[HLE16] (100)-oriented orthorhombic HfSi2C3 surface (#44), 4.8 Å film: work function = 5.1 eV
[PET-OMAD-S (machine-learned potential)] orthorhombic ZrSeS (#74): elastic Debye temperature = 261.9 K
[DFT-PBEsol] (100)-oriented orthorhombic BaCaSi surface (#62), 4.2 Å film: surface energy = 0.6 J/m2
[DFT-r2SCAN] tetragonal NbW5Mo4 (#123): lattice constant a = 3.170 Å, lattice constant c = 15.89 Å, density = 14.51 g/cm³, mean distance to the nearest neighbour = 2.740 Å, shortest distance between two atoms = 2.732 Å
[GW (G0W0@r²SCAN)] (110)-oriented monoclinic Pb2Ti3O8 surface (#12), 5.3 Å film: calculated band gap = 5.3 eV
[DFT-r2SCAN] tetragonal Zr5TiIr2 (#115): density = 9.670 g/cm³, mean distance to the nearest neighbour = 2.720 Å, lattice constant a = 5.401 Å, lattice constant c = 5.230 Å, mean distance from Ti to its 14 nearest neighbours = 3.105 Å, mean distance from Zr to its 14 nearest neighbours = 3.106 Å
[r²SCAN+rVV10] Mo2SSe2Te (P3m1), neutral Mo vacancy (next to 3 S and 3 Se), 24-atom cell, from the pure elements: defect formation energy = 5.9 eV
[DFT-PBEsol] MgScNi4 (F-43m), neutral Sc-on-Mg antisite, 24-atom cell: density of states within about 0.4 eV of the Fermi level = 0.817 states/eV per atom
[DFT-r2SCAN] rhombohedral SrNi4O8 (#166): density of states within about 0.4 eV of the Fermi level = 0.353 states/eV per atom, spin polarisation near the Fermi level = 12.96 %, largest spin moment on one atom = 1.670 μB
[DFT-PBEsol] Sc6MnAs2, film, in (10-10) orientation,, about 12 Å thick (on the ordered crystal's own axes), with La for the outermost Sc: net moment = 0.0 μB/atom
[MACE-MPA-0 (machine-learned potential)] tetragonal BaRh2Zn2 (#139), La(Ba) defect, 1 in 5: substitution energy = -1.1 eV
[PBEsol+DMFT] trigonal Ti6Pb2O (#164), Ge(Pb) defect, 1 in 6: largest lasting moment of a d shell in the paramagnet = 0.317 μB, largest instantaneous moment of a d shell = 1.676 μB
[DFT (LDA)] (010)-oriented monoclinic MgCdTe2 surface (#12), 6.3 Å film: work function = 4.6 eV
[BEEF-vdW] quaternary Heusler CrFeCoGe (F-43m): density of states within about 0.2 eV of the Fermi level = 0.698 states/eV per atom, mean Fermi velocity = 1.433 10⁵ m/s, spin polarisation near the Fermi level = 97.73 %, largest spin moment on one atom = 1.724 μB
[DFT-HSE06] monoclinic CuAgSiSSe2 (#4): volume = 22 Å³/atom
[DFT-r2SCAN] (0001)-oriented hexagonal Mg2PtSn surface (#194), 8.4 Å film (remark: doubtful): density of states within about 0.2 eV of the Fermi level = 0.327 states/eV per atom
[HSE06+D3(BJ)] trigonal ZrMo3S7Te (#156), Va(S)^0 defect (site 6 of 7), 36-atom cell, from the pure elements (remark: doubtful: it includes the strain energy of another functional's geometry): defect formation energy = 4.1 eV
[GW (G0W0@r²SCAN)] 3R delafossite YCuO2, Nb(Cu) defect, 14.3% Nb (remark: doubtful: the cells may differ in a second way, such as a distortion that only some of them made, so their differences needn't come from the stated change): calculated widest gap near the Fermi level = 1.065 eV, calculated gap between filled and empty levels = 1.065 eV; vs experiment: undoped YCuO2 (phase not stated): optical gap 3.5 eV
[DFT-r2SCAN] trigonal Cu2Al3 (#164), Zr(Cu) defect, 1 in 18: substitution energy = 2.0 eV
[vdW-DF2] CdSiP2 chalcopyrite: mean electron mass = 0.10 m_e
[MACE-MPA-0 (machine-learned potential)] HfTiSi (Pnma): volume = 17 Å³/atom
[r²SCAN+SOC] hexagonal NbSe2 (#194), Bi(Nb) defect (site 2 of 2), 1 in 12: density of states within about 0.4 eV of the Fermi level = 0.552 states/eV per atom
[DFT-r2SCAN] tetragonal Pu2Rh2In (#127): net moment = 2.0 μB/atom
[DFT-HSE06] L10 TiAl: density of states within about 0.4 eV of the Fermi level = 0.608 states/eV per atom
[DFT-PBEsol] SrCaU2O8 (P2/m): mean electronic relative permittivity = 6.226, long-wavelength refractive index (mean over directions) = 2.495
[vdW-DF-cx] hexagonal Mg3Y3PdCuGa (#174): density of states within about 0.4 eV of the Fermi level = 0.739 states/eV per atom
[HSEsol] (001)-oriented orthorhombic Y2InN surface (#63), 4.8 Å film: work function = 2.9 eV
[DFT-r2SCAN] monoclinic Ca2Y3S6 (#12), Ca(Y)^0 defect (site 1 of 2), 33-atom cell: mean outward shift of the defect site's first shell of neighbours = 0.048 Å, largest shift of a host atom = 0.060 Å
[DFT-r2SCAN] (10-10)-oriented hexagonal ZrAgAl surface (#189), 11.7 Å film: mean distance to the nearest neighbour = 2.671 Å, distance between the film's outermost nuclei = 10.21 Å, shortest distance between two atoms = 2.575 Å
[DFT-PBEsol] triclinic Sc6P2As3Sb (#2): density of states within about 0.4 eV of the Fermi level = 0.180 states/eV per atom
[r²SCAN+rVV10+SOC] rutile RuO2, Cd(Ru) defect, 25% Cd (remark: doubtful: the average over energy may be far from the value at the Fermi level itself, and can even change the other way): density of states within about 0.4 eV of the Fermi level = 0.575 states/eV per atom
[PET-OMat-S (machine-learned potential)] orthorhombic PbCdSn2Se4 (#47): bulk modulus = 47 GPa